DFT results

According to PBEsol ΔSCF on r2SCAN+rVV10 geometries, a surface Al atom (bonded to 3 O and H; 0.3 Å above the adsorbate-free surface's top heavy atom) beside intact adsorbed SiHMe3 on bare α-Al2O3(0001) (coverage 0.73 per nm²) (remark: its lab check passed, but had no case like this; its calibration, in a metal, may not carry over; at best metastable, as a reacted form is lower) has a binding energy E_b of the aluminum 2p3/2 level with respect to the vacuum level of the surface without adsorbates (calibrated to one measured line) of 78.42 eV.